Crystal; System; Functional; Remark; Result
O2_i molecule in a-In-Ga-Zn-O at an In:Ga:Zn atomic ratio of 1:1:2; at a site beside a void where it rests at charge 0 as a triplet O2 molecule, with O bonded to no metal, and O bonded to Zn at 2.46 Å; DD-PBE0; "a learned potential made the glass; not checked against measurements, and a related check on crystals missed; one site in one model"; correlation energy U 0.05 eV
interstitial O in amorphous In-Ga-Zn oxide (In:Ga:Zn = 1:4:1); at a site where it rests at charge 0 as a peroxide ion, with O bonded to Ga at 1.91 Å, Zn at 1.94 Å, and O bonded to Ga at 1.86 Å, In at 2.26 Å; HSE06; "a learned potential made the glass; not checked against measurements, and a related check on crystals missed; a single hole may be bound too weakly; one site in one model; includes a lasting rearrangement of the glass"; correlation energy U -1.01 eV
single N-for-O substitution in amorphous-phase InGaZnO4; at an O site originally bonded to Ga at 1.89 Å, Ga at 1.89 Å, In at 2.20 Å; HISS; "a learned potential made the glass; not checked against measurements, and a related check on crystals missed; a single hole may be bound too weakly; one site in one model"; correlation energy U 0.59 eV
an interstitial O2 molecule in amorphous In-Zn oxide (In:Zn = 5:1); at a site beside a void where it rests at charge 0 as a triplet O2 molecule, with O bonded to no metal, and O bonded to no metal; HSE06 (relaxed in HSE06); "a learned potential made the glass; not checked against measurements, and a related check on crystals missed; one site in one model; includes a lasting rearrangement of the glass"; correlation energy U 0.02 eV
Si_C defect near the polar-face SiO2/4H-SiC interface; 6.4 Å into the 4H-SiC from interface 1, the Si face, (0001), of 4H-SiC against SiO2, at a site bonded to 4 Si; HSE06; "one site in one model; this method missed its lab check"; spacing of the (q/q−1) and (q+1/q) charge transition levels, U_eff = ε(q/q−1) − ε(q+1/q), at q = +1 0.56 eV
substitutional N on the O site in amorphous Ga-Zn-O (Ga:Zn = 1:5); at an O site originally bonded to Ga at 1.87 Å, Zn at 2.02 Å, Zn at 2.03 Å, Zn at 2.12 Å; r2SCAN; "a learned potential made the glass; not checked against measurements, and a related check on crystals missed; a single hole may be bound too weakly; one site in one model"; correlation energy U 0.62 eV
oxygen interstitial close to the SiO2/Si3N4 interface; 2.9 Å into the amorphous Si3N4 from interface 1, bonded to 2 Si at charge +1, bonded to 2 Si at charge -2; HSE06; "one site in one model; includes a wider rearrangement of the stack; not converged with the cell's size; this method missed its lab check"; "spacing of the (q/q−1) and (q+1/q) charge transition levels, U_eff = ε(q/q−1) − ε(q+1/q), at q = 0 2.68 eV; spacing of the (q/q−1) and (q+1/q) charge transition levels, U_eff = ε(q/q−1) − ε(q+1/q), at q = -1 -0.33 eV"
O vacancy near the interface of SiO2 on the polar faces of GaN; 1.8 Å into the amorphous SiO2 from interface 2, the N face, (000-1), of GaN against SiO2, at a site bonded to 1 Ga + 1 Si; r2SCAN; "one site in one model; the defect moves or rebonds away from this site; not converged with the cell's size; the same calculation in HSE06 missed its lab check"; spacing of the (q/q−1) and (q+1/q) charge transition levels, U_eff = ε(q/q−1) − ε(q+1/q), at q = +1 -1.38 eV
N occupying the oxygen site in amorphous 4:1:1 In-Ga-Zn oxide; at an O site originally bonded to In at 2.07 Å, In at 2.10 Å, In at 2.23 Å; HISS; "a learned potential made the glass; not checked against measurements, and a related check on crystals missed; a single hole may be bound too weakly; one site in one model"; correlation energy U -0.38 eV
Ga vacancy near the interface of Al2O3 on GaN(0001); 6.1 Å into the GaN from interface 1, the Ga face, (0001), of GaN against Al2O3, at a site bonded to 4 N; TASK; "one site in one model; a broken-symmetry spin state; the same calculation in HSE06 missed its lab check"; spacing of the (q/q−1) and (q+1/q) charge transition levels, U_eff = ε(q/q−1) − ε(q+1/q), at q = 0 0.87 eV
an O vacancy near the interface of Al2O3 on cation-terminated In0.5Ga0.5As(001); 3.3 Å into the amorphous Al2O3 from interface 2, the lower cation-terminated (001) face of In0.5Ga0.5As against Al2O3, at a site bonded to 3 Al; TASK; "one site in one model; a nearby site is lower; a lower state of another sort isn't counted; a lower structure may be missing; the same calculation in HSE06 missed its lab check"; spacing of the (q/q−1) and (q+1/q) charge transition levels, U_eff = ε(q/q−1) − ε(q+1/q), at q = +1 -1.41 eV
interstitial H near the interface of HfO2/SiO2 on Si(001); 0.7 Å into the Si from interface 1, the upper (001) face of Si against SiO2, bonded to 2 Si at charge +1, bonded to 1 Si at charge -1; r2SCAN; "one site in one model; the same calculation in HSE06 missed its lab check"; spacing of the (q/q−1) and (q+1/q) charge transition levels, U_eff = ε(q/q−1) − ε(q+1/q), at q = 0 0.06 eV
N occupying the oxygen site in amorphous 3:1:1 In-Ga-Zn oxide; at an O site originally bonded to Zn at 1.96 Å, Zn at 2.06 Å, In at 2.08 Å, Zn at 2.14 Å; HISS; "a learned potential made the glass; not checked against measurements, and a related check on crystals missed; a single hole may be bound too weakly; one site in one model"; correlation energy U 0.73 eV
O-O dimer formed by self-trapped holes (peroxide, defect charge +2) in a-In2O3; on atoms within a few Å of an O site at the top of the valence band, originally bonded to In at 2.06 Å, In at 2.12 Å, In at 2.35 Å; HISS; "a learned potential made the glass; not checked against measurements, and a related check on crystals missed; a single hole may be bound too weakly; one site in one model"; correlation energy U -0.94 eV
extra O atom at an interstitial site near the amorphous Al2O3/amorphous InGaZn4O7 interface; 0.6 Å into the amorphous InGaZn4O7 from interface 2, bonded to 1 In + 1 O + 1 Zn at charge 0, bonded to 1 Al + 2 In + 1 Zn at charge -2; TASK; "one site in one model; not converged with the cell's size; the same calculation in HSE06 missed its lab check"; spacing of the (q/q−1) and (q+1/q) charge transition levels, U_eff = ε(q/q−1) − ε(q+1/q), at q = -1 -0.23 eV
oxygen vacancy (V_O) close to the interface between amorphous SiO2 and amorphous InGaZnO4 (model 2); 5.5 Å into the amorphous InGaZnO4 from interface 2, at a site bonded to 3 Ga + 1 In; TASK; "one site in one model; not converged with the cell's size; a lower structure may be missing; the same calculation in HSE06 missed its lab check"; spacing of the (q/q−1) and (q+1/q) charge transition levels, U_eff = ε(q/q−1) − ε(q+1/q), at q = +1 -0.90 eV
N occupying the oxygen site in amorphous 2:3:1 In-Ga-Zn oxide; at an O site originally bonded to Ga at 1.87 Å, Ga at 2.04 Å, In at 2.26 Å, In at 2.41 Å; HSE06; "a learned potential made the glass; not checked against measurements, and a related check on crystals missed; a single hole may be bound too weakly; one site in one model; may include the glass's own relaxation"; correlation energy U 0.01 eV
O2_i molecule in a-In-Ga-Zn-O at an In:Ga:Zn atomic ratio of 1:3:6; at a site beside a void where it rests at charge 0 as a triplet O2 molecule, with O bonded to no metal, and O bonded to no metal; HSE06 (relaxed in HSE06); "a learned potential made the glass; not checked against measurements, and a related check on crystals missed; one site in one model"; correlation energy U -0.39 eV
O interstitial in an amorphous In-Ga mixed oxide (In:Ga = 1:2 by moles of metal); at a site where it rests at charge 0 as a peroxide ion, with O bonded to Ga at 1.90 Å, Ga at 1.97 Å, and O bonded to In at 2.15 Å, In at 2.26 Å; r2SCAN; "a learned potential made the glass; not checked against measurements, and a related check on crystals missed; a single hole may be bound too weakly; one site in one model"; correlation energy U -0.08 eV
O interstitial in an amorphous Ga-Zn mixed oxide (Ga:Zn = 1:1 by moles of metal); at a site where it rests at charge 0 as a peroxide ion, with O bonded to Ga at 1.94 Å, Zn at 2.05 Å, Zn at 2.06 Å, and O bonded to Zn at 1.95 Å, Zn at 2.33 Å, Zn at 2.41 Å; HSE06 (relaxed in HSE06); "a learned potential made the glass; not checked against measurements, and a related check on crystals missed; one site in one model"; correlation energy U -0.47 eV
N occupying the oxygen site in amorphous 1:2:1 In-Ga-Zn oxide; at an O site originally bonded to Ga at 1.85 Å, Ga at 1.86 Å, In at 2.22 Å; HSE06; "a learned potential made the glass; not checked against measurements, and a related check on crystals missed; a single hole may be bound too weakly; one site in one model; includes a lasting rearrangement of the glass"; correlation energy U 0.23 eV
silicon dangling bond back-bonded to one silicon and two germanium atoms near the interface of HfO2/SiO2 on Si0.75Ge0.25(001) biaxially strained to match silicon; 0.6 Å into the Si0.75Ge0.25 from interface 4, the lower (001) face of Si0.75Ge0.25 against SiO2; TASK; "one site in one model; the same calculation in HSE06 failed its lab check on Si and SiC"; spacing of the (q/q−1) and (q+1/q) charge transition levels, U_eff = ε(q/q−1) − ε(q+1/q), at q = 0 0.87 eV
an interstitial O2 molecule in amorphous In-Ga-Zn oxide (In:Ga:Zn = 5:1:6); at a site beside a void where it rests at charge 0 as a triplet O2 molecule, with O bonded to Zn at 2.33 Å, and O bonded to In at 2.56 Å; DD-PBE0; "a learned potential made the glass; not checked against measurements, and a related check on crystals missed; one site in one model; includes a lasting rearrangement of the glass"; correlation energy U 0.45 eV
near-interface N vacancy in Si4O5N2/Si(001); 3.7 Å into the amorphous Si4O5N2 from interface 2, at a site bonded to 3 Si; HSE06; "one site in one model; the defect moves or rebonds away from this site; this method missed its lab check"; spacing of the (q/q−1) and (q+1/q) charge transition levels, U_eff = ε(q/q−1) − ε(q+1/q), at q = 0 -1.05 eV
interstitial H in the SiO2/Si(110) interface region; 3.4 Å into the Si from interface 2, bonded to 2 Si at charge +1, bonded to 1 Si at charge -1; HSE06; "one site in one model; its depth differs with its charge; this method missed its lab check"; spacing of the (q/q−1) and (q+1/q) charge transition levels, U_eff = ε(q/q−1) − ε(q+1/q), at q = 0 -0.08 eV
near-interface oxygen vacancy in a-HfO2/a-In3GaZn2O8; 5.5 Å into the amorphous In3GaZn2O8 from interface 2, at a site bonded to 1 Ga + 1 In + 1 Zn; TASK; "one site in one model; a nearby site is lower; a lower state of another sort isn't counted; not converged with the cell's size; a lower structure may be missing; the same calculation in HSE06 missed its lab check"; spacing of the (q/q−1) and (q+1/q) charge transition levels, U_eff = ε(q/q−1) − ε(q+1/q), at q = +1 -0.47 eV
N vacancy near the interface of Si3N4 on the polar faces of GaN; 3.4 Å into the amorphous Si3N4 from interface 1, the Ga face, (0001), of GaN against Si3N4, at a site bonded to 3 Si; r2SCAN; "one site in one model; the same calculation in HSE06 missed its lab check"; spacing of the (q/q−1) and (q+1/q) charge transition levels, U_eff = ε(q/q−1) − ε(q+1/q), at q = 0 0.53 eV
N on O's site in amorphous In-Ga oxide (In:Ga = 3:1); mean over 5 sites with 3 In + 1 Ga around the replaced O; HSE06; "a learned potential made the glass; not checked against measurements, and a related check on crystals missed; a single hole may be bound too weakly"; correlation energy U -0.60 eV
N occupying the oxygen site in amorphous 1:3:2 In-Ga-Zn oxide; at an O site originally bonded to Ga at 1.85 Å, Ga at 1.87 Å, Ga at 1.89 Å; DD-PBE0; "a learned potential made the glass; not checked against measurements, and a related check on crystals missed; a single hole may be bound too weakly; one site in one model"; correlation energy U 0.00 eV
vacant O site near the interface of orthorhombic-phase Hf0.5Zr0.5O2(100) on amorphous SiO2; 0.4 Å into the orthorhombic Hf0.5Zr0.5O2 from interface 2, at a site bonded to 1 Hf + 1 Zr; HISS; "one site in one model; the same calculation in HSE06 missed its lab check"; spacing of the (q/q−1) and (q+1/q) charge transition levels, U_eff = ε(q/q−1) − ε(q+1/q), at q = +1 -0.07 eV
O2 interstitial in amorphous In-Zn oxide with a cation ratio of In:Zn = 1:5; at a site beside a void where it rests at charge 0 as a triplet O2 molecule, with O bonded to Zn at 2.35 Å, Zn at 2.46 Å, and O bonded to Zn at 2.43 Å; r2SCAN; "a learned potential made the glass; not checked against measurements, and a related check on crystals missed; one site in one model"; correlation energy U 0.18 eV
near-interface oxygen vacancy in a-HfO2/a-InGa3Zn2O8; 1.0 Å into the amorphous HfO2 from interface 1, at a site bonded to 3 Hf; TASK; "one site in one model; includes a wider rearrangement of the stack; a lower structure may be missing; the same calculation in HSE06 missed its lab check"; spacing of the (q/q−1) and (q+1/q) charge transition levels, U_eff = ε(q/q−1) − ε(q+1/q), at q = +1 -0.38 eV